First-principles data

Crystal & Symmetry & Method & Result \\
\hline
Ni$_2$CuCaBa$_2$F$_{14}$ & Cc & r2SCAN+U & effective density of valence states at 300 K 6.9e+20 per cm³; distance to the next valence band of its spin 0.00 eV; distance to the valence top of the other spin 0.35 eV \\
IrCaSi$_3$ & I4mm & r²SCAN & nearest neighbours (Ir–Si) 2.35 Å; nearest neighbours (Ca–Si) 3.09 Å \\